First-principles data

Crystal, Case, Method, Remark, E_CBM - E(0/−1) [eV], E_CBM - E(−1/−2) [eV], E(0/−1) - E_VBM [eV], E(−1/−2) - E_VBM [eV]
interstitial O in amorphous InGaZnO4 of low density (5.24 g/cm³), "at a site where it rests at charge 0 as a peroxide ion, with O bonded to Ga at 1.86 Å, In at 2.18 Å, and O bonded to Zn at 2.02 Å, In at 2.18 Å", r2SCAN, "a learned potential made the glass; not checked against measurements, and a related check on crystals missed; a single hole may be bound too weakly; one site in one model", 0.54, 0.93, 0.81, 0.42